Simulation summary

- tetragonal Ca4AsSe2Cl (I4/mmm): r²SCAN lowest optical phonon at the zone centre (negative if imaginary) 89.40 cm⁻¹, mean lattice thermal conductivity at 300 K 7.550 W/(m K), lattice thermal conductivity across the c axis at 300 K 8.811 W/(m K), lattice thermal conductivity along the c axis at 300 K 5.029 W/(m K), mean lattice thermal conductivity at 300 K with a single isotope of each element 7.783 W/(m K)